We ran r2SCAN+SOC on the (101) surface of HfCuGe2 (P4/nmm) (6.9 Å film) and found that its electronic DOS in a window of about ±0.2 eV centered on the Fermi energy is 0.564 states/eV per atom.

We ran PBEsol+DMFT on the Al_Si defect in CaMoSiO₅ (C2/c) (1 of 4 replaced) and found that its highest long-lived on-site d-electron moment in the paramagnetic (PM) phase is 1.484 μB and its largest instantaneous d-electron local moment is 2.016 μB.

When Ce substituting for Ti in Ruddlesden-Popper Sr2TiO4 (I4/mmm) (1 in 5) is calculated with PET-OMat-S (machine-learned potential), the energy of substitution is 1.23 eV.

We ran optPBE-vdW on Cd₄MgSeTe₄ (P1) and found that its computed electronic band gap is 0.81 eV.

We ran AM05 on the Sr_Ca defect in beta-CaB₂H₈ (P4₂/m) (1 of 4 replaced) and found that its energy of substitution is -0.25 eV.

When Sr2MgH6 (P-3m1) is calculated with PBEsol, the computed electronic band gap is 2.51 eV.

When Zr substituting for Ti in TiCoPtAl (I-4m2) (1 in 8) is calculated with HSE06 (remark: doubtful: the average over energy may be far from the value at the Fermi level itself, and can even change the other way), the electronic DOS in a window of about ±0.4 eV centered on the Fermi energy is 0.127 states/eV per atom.

When the K_Sr defect in SrBi₂O₄ (C2/m) (1 of 4 replaced) is calculated with rev-vdW-DF2 (remark: doubtful: it includes the strain energy of another functional's geometry), the energy of substitution is 4.74 eV.

When the Sn_In defect (site 8 of 8) in Mg₂In₄Ga (P1) (1 of 16 replaced) is calculated with r2SCAN, the electronic DOS in a window of about ±0.4 eV centered on the Fermi energy is 0.381 states/eV per atom.

When NaLi₂Sb (Fm3̄m) is calculated with HSE06, the a is 6.792 Å, the density is 3.364 g cm⁻³, the mean nearest-neighbor separation is 2.941 Å and the shortest interatomic distance is 2.941 Å.

We ran r2SCAN+SOC on Nb₃Rh (Pm3̄n) and found that its electronic DOS in a window of about ±0.4 eV centered on the Fermi energy is 0.819 states/eV per atom.

When the V_Hf⁰ defect (site 1 of 3) in Hf₅Ru₄Zn (P4/mmm) (40-atom supercell, elemental reference states) is calculated with BEEF-vdW (remark: doubtful: it includes the strain energy of another functional's geometry), the formation energy is 4.08 eV.